[rev-vdW-DF2] atomic Cl adsorbed on Si-terminated NiSi2(111) precovered with 7.8 H per nm², 1.15 nm² cell: nearest surface Si distance from adsorbate Cl = 2.10 Å